First-principles data

1. diamond cubic Si (Fd-3m), (0 0 1)-oriented surface, film thickness: 6.8 Å, termination: H: AM05 surface formation energy with respect to the bulk and H₂ molecules 0.459 J/m²
2. hexagonal-diamond Ge, (11-20)-oriented surface, film thickness: 6.0 Å, termination: H: LDA (remark: doubtful: it includes the strain energy of another functional's geometry) surface formation energy with respect to the bulk and H₂ molecules 0.300 J/m²
3. ordered Si₀.₅Ge₀.₅ (I-4m2), (1 0 0)-oriented surface, film thickness: 3.9 Å, termination: H: PBEsol surface formation energy with respect to the bulk and H₂ molecules 0.253 J/m²
4. 3C-SiC (F-43m), (110) surface, 7.7 Å film, hydrogen-capped: PBE+D3 (remark: doubtful: it includes the strain energy of another functional's geometry) surface formation energy with respect to the bulk and H₂ molecules 0.072 J/m²
5. SnSi₂Ge₃ (P3m1), (11-20)-oriented surface, film thickness: 6.2 Å, termination: H: PBE surface formation energy with respect to the bulk and H₂ molecules 0.217 J/m²
6. SnGe (F-43m), (110) surface, 4.4 Å film, hydrogen-capped: RPBE (remark: doubtful: it includes the strain energy of another functional's geometry) surface formation energy with respect to the bulk and H₂ molecules 0.287 J/m²
7. C (Fd-3m), (1 1 1)-oriented surface, film thickness: 4.1 Å, termination: H: r2SCAN+rVV10 (remark: doubtful: it includes the strain energy of another functional's geometry) surface formation energy with respect to the bulk and H₂ molecules -0.716 J/m²
8. gray tin (Sn), (0 0 1)-oriented surface, film thickness: 8.3 Å, termination: H: PET-OMAD-S (machine-learned potential) surface formation energy with respect to the bulk and H₂ molecules 0.642 J/m²
9. ordered Ge₀.₇₅Si₀.₂₅ (P3m1), (11-20)-oriented surface, film thickness: 8.0 Å, termination: H: optB88-vdW (remark: doubtful: it includes the strain energy of another functional's geometry) surface formation energy with respect to the bulk and H₂ molecules 0.397 J/m²